Computed values

crystal & symmetry & case & method & remark & result \\
\hline
CaYPt₂ & Fm3̄m, No. 225 & (110) face, 7.3 Å thick film & optB88-vdW & - & D(E) averaged from about 0.2 eV below to about 0.2 eV above E_F 0.503 states/eV per atom \\
V₂Sn & I4/mmm, No. 139 & (110) face, 9.1 Å thick film & DFT-HSE06 & - & D(E) averaged from about 0.2 eV below to about 0.2 eV above E_F 0.547 states/eV per atom \\
Mg₂Pd & I4/mcm, No. 140 & (100) face, 6.3 Å thick film & DFT-r2SCAN & - & D(E) averaged from about 0.2 eV below to about 0.2 eV above E_F 0.422 states/eV per atom \\
MnFe₂Co₃ & P4/mmm, No. 123 & (110) face, 8.0 Å thick film & DFT-HSE06 & - & D(E) averaged from about 0.2 eV below to about 0.2 eV above E_F 0.242 states/eV per atom; maximum atom-resolved spin moment 4.079 μ_B \\
TaW₃Mo₄ & Immm, No. 71 & (010) face, 8.9 Å thick film & DFT-r2SCAN & - & D(E) averaged from about 0.2 eV below to about 0.2 eV above E_F 0.682 states/eV per atom \\
AuZn₂Ga & - & film with its surfaces parallel to the (110) planes, around 7 angstroms thick, outermost gold swapped out for nickel & rMS-RPBEl & doubtful & D(E) averaged from about 0.2 eV below to about 0.2 eV above E_F 0.445 states/eV per atom \\
Pd₇InSb₂ & I4/mmm, No. 139 & - & DFT-r2SCAN & - & D(E) averaged from about 0.2 eV below to about 0.2 eV above E_F 0.319 states/eV per atom \\
Ca₂Ir₂Ni & Immm, No. 71 & (100) face, 4.3 Å thick film & v2-sregTM & doubtful: the average over energy may be far from the value at the Fermi level itself, and can even change the other way & D(E) averaged from about 0.2 eV below to about 0.2 eV above E_F 1.017 states/eV per atom \\
HfZr₂NbN₄ & P4/mmm, No. 123 & (110) face, 4.5 Å thick film & DFT-r2SCAN & - & D(E) averaged from about 0.2 eV below to about 0.2 eV above E_F 0.508 states/eV per atom \\
Au4InGa2 & R-3m & (10-11) surface, 10.9 Å film & DFT-r2SCAN & - & D(E) averaged from about 0.2 eV below to about 0.2 eV above E_F 0.334 states/eV per atom \\
CaZnGa₃ & I4̄m2, No. 119 & (100) face, 6.2 Å thick film & DFT (LDA) & doubtful & D(E) averaged from about 0.2 eV below to about 0.2 eV above E_F 0.542 states/eV per atom \\
TiTaMo3 & Fmm2 & (010) surface, 6.8 Å film & N12 & doubtful: the average over energy may be far from the value at the Fermi level itself, and can even change the other way & D(E) averaged from about 0.2 eV below to about 0.2 eV above E_F 1.207 states/eV per atom \\
Mg4Rh5Zn & P4/mmm & (110) surface, 4.3 Å film & DFT-HSE06 & - & D(E) averaged from about 0.2 eV below to about 0.2 eV above E_F 0.623 states/eV per atom \\
AuBi2Sb & R-3m & - & DFT-HSE06 & - & D(E) averaged from about 0.2 eV below to about 0.2 eV above E_F 0.420 states/eV per atom; average Fermi velocity 13.16 10⁵ m/s \\
Hf₆AgSb₂ & - & film with its surfaces parallel to the (101̄0) planes, around 13 Å in thickness, indices relative to the ordered structure's axes, outermost Hf exchanged for Sc & HSEsol & - & D(E) averaged from about 0.2 eV below to about 0.2 eV above E_F 0.558 states/eV per atom \\
Ti₄CuZn & - & film with its surfaces parallel to the (110) planes, around 10 angstroms thick, outermost copper swapped out for nickel & DFT-PBEsol & - & D(E) averaged from about 0.2 eV below to about 0.2 eV above E_F 0.997 states/eV per atom; spin polarisation near the Fermi level 4.27 %; maximum atom-resolved spin moment 0.698 μ_B \\
Mg₃TaPd₄ & P4/mmm, No. 123 & (110) face, 10.3 Å thick film & DFT-PBEsol & doubtful & D(E) averaged from about 0.2 eV below to about 0.2 eV above E_F 0.473 states/eV per atom \\
PrAu₂Si₂ & I4/mmm, No. 139 & (100) face, 4.2 Å thick film & DFT-PBEsol & doubtful & D(E) averaged from about 0.2 eV below to about 0.2 eV above E_F 1.622 states/eV per atom \\
Sc₈C₂O & C2/m, No. 12 & (110) face, 11.2 Å thick film & DFT-HSE06 & - & D(E) averaged from about 0.2 eV below to about 0.2 eV above E_F 0.732 states/eV per atom \\
CaLa4Zn5 & P4/mmm & (110) surface, 10.4 Å film & r²SCAN+SOC & - & D(E) averaged from about 0.2 eV below to about 0.2 eV above E_F 0.734 states/eV per atom \\
Sc₆C₂Bi₃ & I4/mmm, No. 139 & (101) face, 8.7 Å thick film & DFT-HSE06 & - & D(E) averaged from about 0.2 eV below to about 0.2 eV above E_F 0.503 states/eV per atom \\
Nb₂PdSi₂ & P4/mbm, No. 127 & (100) face, 15.9 Å thick film & DFT-r2SCAN & - & D(E) averaged from about 0.2 eV below to about 0.2 eV above E_F 0.690 states/eV per atom \\
Hf₂Co₂Zn & Immm, No. 71 & (100) face, 8.0 Å thick film & DFT-r2SCAN & - & D(E) averaged from about 0.2 eV below to about 0.2 eV above E_F 0.685 states/eV per atom \\
Cu3Ge & Pm-3m & (111) surface, 14.8 Å film & DFT-PBEsol & - & D(E) averaged from about 0.2 eV below to about 0.2 eV above E_F 0.328 states/eV per atom \\
ZrMnGe & Pnma & (010) surface, 7.4 Å film & rev-vdW-DF2 & - & D(E) averaged from about 0.2 eV below to about 0.2 eV above E_F 0.883 states/eV per atom; spin polarisation near the Fermi level -4.15 %; maximum atom-resolved spin moment 3.144 μ_B \\
Ru₃RhCo₃ & R3m, No. 160 & (112̄0) face, 3.9 Å thick film & DFT-PBEsol & - & D(E) averaged from about 0.2 eV below to about 0.2 eV above E_F 1.631 states/eV per atom; spin polarisation near the Fermi level -20.52 %; maximum atom-resolved spin moment 1.763 μ_B \\
PdAuAg4 & C2/m & (100) surface, 4.3 Å film & DFT-HSE06 & - & D(E) averaged from about 0.2 eV below to about 0.2 eV above E_F 0.264 states/eV per atom \\
Ca4RhAg3 & R-3m & (10-10) surface, 7.3 Å film & DFT-PBEsol & doubtful & D(E) averaged from about 0.2 eV below to about 0.2 eV above E_F 0.384 states/eV per atom \\
Mg₂Pd₃Sn₃ & P6₃/mcm, No. 193 & (112̄0) face, 7.9 Å thick film & DFT-r2SCAN & doubtful & D(E) averaged from about 0.2 eV below to about 0.2 eV above E_F 0.498 states/eV per atom \\
Sc₄TiIn₅ & P4/mmm, No. 123 & (110) face, 6.6 Å thick film & HISS & - & D(E) averaged from about 0.2 eV below to about 0.2 eV above E_F 0.560 states/eV per atom; spin polarisation near the Fermi level -13.25 %; maximum atom-resolved spin moment 1.660 μ_B \\
TiCo & - & (001) film, about 8 Å thick, with Ni for the outermost Co & DFT-PBEsol & - & D(E) averaged from about 0.2 eV below to about 0.2 eV above E_F 0.971 states/eV per atom \\
Ti3NbC2N2 & R3m & (11-20) surface, 6.1 Å film & r²SCAN+rVV10 & - & D(E) averaged from about 0.2 eV below to about 0.2 eV above E_F 0.464 states/eV per atom \\